First-principles data

Compound; Theory; Remark; Result
P on Se's site in free-standing monolayer 1T-SnSe2; rev-vdW-DF2; not checked against measurements; formation energy when neutral (from black P and solid Se) 1.94 eV
Cl on S's site in free-standing monolayer 1T-SnS2; HSE06; "depends on the cell's size; a lower bound, as the guest's own compounds aren't counted; not checked against measurements"; "formation energy when neutral (Sn-rich, with Cl from Cl2 gas) -0.60 eV; formation energy when neutral (S-rich, with Cl from Cl2 gas) 0.08 eV"
W substitutional at the Hf site of freestanding single-layer 1T-HfSe2; rev-vdW-DF2; "a lower bound, as the guest's own compounds aren't counted; not checked against measurements"; "formation energy when neutral (Hf-rich, with W from bcc W) 4.06 eV; formation energy when neutral (Se-rich, with W from bcc W) 0.24 eV"
adsorbed H atom on an isolated single layer of 2D arsenic in the buckled honeycomb phase; HSE06; not checked against measurements; formation energy when neutral (from H2 gas) 1.11 eV
Au_ads on the Se surface of free-standing monolayer 2H-MoSSe (Janus); HSE06; not checked against measurements; formation energy when neutral (from fcc Au) 2.47 eV
NH substituting for Te in freestanding monolayer 2H-MoTe2; rev-vdW-DF2; not checked against measurements; formation energy when neutral (from N2 gas, H2 gas and solid Te) -0.34 eV
Ru-for-Mo substitution in a freestanding 2H-phase MoS2 monolayer; rev-vdW-DF2; "a lower bound, as the guest's own compounds aren't counted; not checked against measurements"; "formation energy when neutral (Mo-rich, with Ru from hcp Ru) 2.93 eV; formation energy when neutral (S-rich, with Ru from hcp Ru) 0.26 eV"
substitutional Hf on the W site with an adjacent H adatom in freestanding single-layer 2H-WS2; rev-vdW-DF2; "the same atoms are lower as another defect; not checked against measurements"; formation energy when neutral (from hcp Hf, H2 gas and bcc W) 0.04 eV
Al adatom defect on a suspended 1T-HfS2 monolayer; rev-vdW-DF2; "depends on the cell's size; not checked against measurements"; formation energy when neutral (from fcc Al) 0.82 eV
an adatom of Cr on free-standing monolayer 2H-WSe2; HSE06; "a hybrid suits the metal reservoir poorly; not checked against measurements"; formation energy when neutral (from bcc Cr) 2.40 eV
an adatom of Al on free-standing monolayer phosphorene; HSE06; not checked against measurements; formation energy when neutral (from fcc Al) 1.67 eV
an adatom of Al on free-standing monolayer GaS; HSE06; not checked against measurements; formation energy when neutral (from fcc Al) 2.79 eV
Ni on Pd's site in free-standing monolayer PdSe2 (pentagonal); r2SCAN+rVV10; "a lower bound, as the guest's own compounds aren't counted; not checked against measurements"; "formation energy when neutral (Se-rich, with Ni from fcc Ni) -0.23 eV; formation energy when neutral (Pd-rich, with Ni from fcc Ni) 0.28 eV"
Ti on an inner site of S in free-standing monolayer TiS3; rev-vdW-DF2; "depends on the cell's size; the same atoms are lower as another defect; not checked against measurements"; "formation energy when neutral (from hcp Ti and α-S) 1.47 eV; formation energy when neutral (Ti-rich) 0.08 eV; formation energy when neutral (S-rich) 5.63 eV"
Zn on B's site beside a vacancy of N in free-standing monolayer h-BN; r2SCAN+rVV10; "a lower bound, as the guest's own compounds aren't counted; not checked against measurements"; "formation energy when neutral (B-rich, with Zn from hcp Zn) 5.39 eV; formation energy when neutral (N-rich, with Zn from hcp Zn) 5.39 eV"
Br substitutional at the Se site of freestanding single-layer 1T-ZrSe2; r2SCAN+rVV10; "depends on the cell's size; not checked against measurements"; formation energy when neutral (from solid Br and solid Se) -0.17 eV
hafnium adatom on a free-standing trigonal-prismatic (2H) MoSe2 monolayer; HSE06; "the same atoms are lower as another defect; not checked against measurements"; formation energy when neutral (from hcp Hf) 4.37 eV
SH on Se's site in free-standing monolayer InSe; rev-vdW-DF2; "depends on the cell's size; a lower bound, as the guest's own compounds aren't counted; not checked against measurements"; "formation energy when neutral (In-rich, with S from α-S and H from H2 gas) 0.52 eV; formation energy when neutral (Se-rich, with S from α-S and H from H2 gas) 1.41 eV"
Au adatom on free-standing monolayer SnSe (puckered); rev-vdW-DF2; not checked against measurements; formation energy when neutral (from fcc Au) 1.70 eV
Ir substitutional at the Pt site of freestanding single-layer 1T-PtS2; r2SCAN+rVV10; "a lower bound, as the guest's own compounds aren't counted; not checked against measurements"; "formation energy when neutral (Pt-rich, with Ir from fcc Ir) 0.71 eV; formation energy when neutral (S-rich, with Ir from fcc Ir) -0.39 eV"
an adatom of H on free-standing monolayer GaTe; rev-vdW-DF2; "the same atoms are lower as another defect; not checked against measurements"; formation energy when neutral (from H2 gas) 1.67 eV